Compound, Case, Theory, Remark, Result
clean RuAl(110) slab, "S atom (in C4H9S; bonded to C, and to 2 Ru of the surface) of reacted BuSH (split into C4H9S (on Ru) and H (on Ru)), areal coverage of 1.00 per square nanometer", PBEsol ΔSCF on r2SCAN+rVV10 geometries, "its lab check passed, but had no case like this; other products may be lower", S 2p3/2 XPS peak position on a Fermi-referenced binding-energy scale calibrated with one measured line 162.39 eV
OH-terminated amorphous SiO2 (4.1 OH nm⁻²), "band of the Si-O stretch of OH bonded to Si (mixed with the motion of the slab's own bonds; the lower in wavenumber of 2 such; one mode per cell) at the reacting site before the step O-H* + SiCl4 → O-SiCl3* + HCl, 1.5 nm² per periodic cell", PBEsol, "such values missed their lab check in r2SCAN+rVV10; one small patch, and a learned potential made the glass; less sure, as it couples to atoms that were held", harmonic vibrational frequency 899 cm-1
gaseous SiH(OMe)2, name: hydridodimethoxosilicon, ωB97M-V//ωB97X-D3(BJ), -, ΔE for cation relaxation from the neutral equilibrium structure -1.39 eV; energy change of the anion on relaxation from the neutral geometry -0.85 eV
clean Mo(110), "C atom (in C2H5; bonded to 2 H and C, and to 3 Mo of the surface) of the adsorbed product of the step ZnEt2 → ZnEt* + Et*, areal coverage of 0.89 per square nanometer", RPBE ΔSCF on r2SCAN+rVV10 geometries, not checked against measurements; the product may have lower forms, "C 1s binding energy shift relative to C bonded to 3 H and C in gas-phase diethylzinc, after adding the work function of the adsorbate-free surface -1.27 eV"
"In-Ga-Zn oxide (amorphous, 2:1:1 metal atomic ratio)", "In atom (bonded to 6 O; 3.76 Å from the defect) at an O vacancy (charge +2; the missing O was bonded to 1 In, 1 Ga and 1 Zn; nearest metals Ga at 2.1 Å, Zn at 2.1 Å, In at 2.3 Å, In at 3.7 Å and In at 3.8 Å)", r²SCAN, "such values missed their lab check, which had only other elements; a learned potential made the glass; the sign means little, as η is near 1", QCC C_Q for In-115 87 MHz; EFG asymmetry parameter η 0.98
4-layer stack of GaSe in AbbA BccB CaaC AbbA stacking, "stacking order: bottom → top, anions: uppercase", r2SCAN+rVV10, not checked against measurements, "valence band maximum with respect to the top-side vacuum level, at 0.07 of the Γ→K distance -5.514 eV; fraction of the VBM probability density in layer 1 from the bottom 13 %; fraction of the VBM probability density in layer 2 from the bottom 34 %; fraction of the VBM probability density in layer 3 from the bottom 37 %; fraction of the VBM probability density in layer 4 from the bottom 16 %; Γ-valley conduction band edge Ec relative to the vacuum level on the upper side -3.808 eV"
"In-Ga-Zn oxide (amorphous, 2:1:2 metal atomic ratio)", "Ga atom (with a share of the trapped electrons; neighbours O at 1.86, 1.93 and 1.96 Å; nearest metal In at 2.70 Å; 1.8 Å from the defect) at an O vacancy (charge 0; the missing O was bonded to 3 In and 1 Ga; nearest metals Ga at 1.8 Å, In at 2.0 Å, In at 2.4 Å, In at 2.5 Å and Ga at 3.5 Å)", HSE06 ΔSCF on r2SCAN geometries, not checked against measurements; a learned potential made the glass, XPS chemical shift ΔEb of the Ga 2p level relative to its mean in the defect-free film -0.25 eV
the reaction SiH2Cl* → SiHCl* + H* on Si-terminated IrSi(011) (axes b < a < c), -, RPBE//rev-vdW-DF2, -, barrier height from the adsorbed reactant to the transition state 0.22 eV